Simulation summary

* bare TiN(100), reaction Ru(EtCp)(NC4H4) → C11H12NRu* + H* (by C-H scission, on the surface's metal atoms; Ru(EtCp)(NC4H4) = (ethylcyclopentadienyl)(pyrrolyl)ruthenium) at a full inhibitor layer of aniline (bound by aniline → C6H6N* + ½ H2; 4.5 per nm²), 1.78 nm² cell, gas at 10 Pa: transition-state theory on r²SCAN+rVV10 (remark: not checked against measurements; from a constrained structure, not a true saddle; the inhibitors move aside, over an unknown barrier; with estimated vibrations) log10 of the probability of reaction per gas-surface collision at 250 °C -44.2